Computed values

| Crystal | Symmetry | Case | Theory | Distance between the Al-N neighbours that the load stretches most (at 0% shear strain) [Å] | Distance between the Al-N neighbours that the load stretches most (at 1.4% shear strain) [Å] | Distance between the Al-N neighbours that the load stretches most (at 3.5% shear strain) [Å] | Distance between the Al-N neighbours that the load stretches most (at 7% shear strain) [Å] | Distance between the Al-N neighbours that the load stretches most (at 10.5% shear strain) [Å] | Distance between the Al-N neighbours that the load stretches most (at 14% shear strain) [Å] |
|---|---|---|---|---|---|---|---|---|---|
| hexagonal aluminum nitride | No. 186 | WZ structure, constant hydrostatic P = 4 GPa, (0001)[1-100] shear loading, other σij relaxed, stress and strain referenced to the unsheared crystal at P | r2SCAN | 1.875 | 1.879 | 1.884 | 1.894 | 1.904 | 1.914 |